First-principles data

1. LaHfRh2 [P4/mmm]: DFT-PBEsol elastic constant C13 106.0 GPa, elastic constant C33 207.6 GPa, elastic constant C44 22.47 GPa, polarization-averaged intraband plasma energy 4.623 eV, intraband plasma frequency ωp (E ∥ ab) 4.604 eV, c-axis unscreened plasma energy 4.660 eV
2. ordered Rb0.5K0.5ZnAs [P-3m1]: DFT-PBEsol elastic constant C13 9.83 GPa, elastic constant C33 44.33 GPa, elastic constant C44 15.50 GPa, VRH Poisson's ratio 0.218, longitudinal sound speed in the polycrystalline material 4.029 km/s, polycrystalline shear wave velocity 2.419 km/s
3. V2ZnPd5 [I4/mmm]: DFT-PBEsol elastic constant C13 157.8 GPa, elastic constant C33 259.7 GPa, elastic constant C44 104.8 GPa, maximum site-projected spin moment 1.896 Bohr magnetons, VRH Poisson's ratio 0.316, longitudinal sound speed in the polycrystalline material 5.379 km/s
4. CsRb3S2 [P-4m2]: DFT-PBEsol elastic constant C13 10.44 GPa, elastic constant C33 30.12 GPa, elastic constant C44 5.84 GPa, VRH Poisson's ratio 0.313, longitudinal sound speed in the polycrystalline material 2.883 km/s, polycrystalline shear wave velocity 1.504 km/s
5. K3ScCl6 [R-3]: DFT (LDA) elastic constant C13 14.82 GPa, elastic constant C33 23.00 GPa, elastic constant C44 5.70 GPa, VRH Poisson's ratio 0.380, longitudinal sound speed in the polycrystalline material 3.604 km/s, polycrystalline shear wave velocity 1.587 km/s
6. ordered In0.2Al0.8Sb [I-4]: DFT-PBEsol elastic constant C13 38.96 GPa, elastic constant C33 76.61 GPa, elastic constant C44 34.95 GPa, VRH Poisson's ratio 0.275, HV (empirical estimate) 4.111 GPa, longitudinal sound speed in the polycrystalline material 4.377 km/s
7. Ag2NiSn [P4/mmm]: DFT-PBEsol elastic constant C13 97.30 GPa, elastic constant C33 160.8 GPa, elastic constant C44 37.99 GPa, polarization-averaged intraband plasma energy 6.547 eV, intraband plasma frequency ωp (E ∥ ab) 6.844 eV, c-axis unscreened plasma energy 5.908 eV
8. Mg2HgZn3Se6 [P3m1]: DFT-PBEsol elastic constant C13 36.89 GPa, elastic constant C33 96.20 GPa, elastic constant C44 16.09 GPa, VRH Poisson's ratio 0.343, longitudinal sound speed in the polycrystalline material 3.962 km/s, polycrystalline shear wave velocity 1.938 km/s
9. MoNi2Al [P4/mmm]: DFT-PBEsol elastic constant C13 180.9 GPa, elastic constant C33 263.3 GPa, elastic constant C44 156.3 GPa, VRH Poisson's ratio 0.300, longitudinal sound speed in the polycrystalline material 6.491 km/s, polycrystalline shear wave velocity 3.472 km/s
10. ordered CdS0.2Se0.8 [R3m]: DFT (LDA) elastic constant C13 41.33 GPa, elastic constant C33 90.32 GPa, elastic constant C44 14.44 GPa, VRH Poisson's ratio 0.367, longitudinal sound speed in the polycrystalline material 3.773 km/s, polycrystalline shear wave velocity 1.730 km/s
11. Sr2AuAl [R3m]: DFT-PBEsol elastic constant C13 13.74 GPa, elastic constant C33 21.00 GPa, elastic constant C44 5.83 GPa, VRH Poisson's ratio 0.314, longitudinal sound speed in the polycrystalline material 2.701 km/s, polycrystalline shear wave velocity 1.407 km/s
12. Cu3VO3Te [R3m]: LDA+U elastic constant C13 33.29 GPa, elastic constant C33 32.80 GPa, elastic constant C44 27.02 GPa, VRH Poisson's ratio 0.305, longitudinal sound speed in the polycrystalline material 3.457 km/s, polycrystalline shear wave velocity 1.832 km/s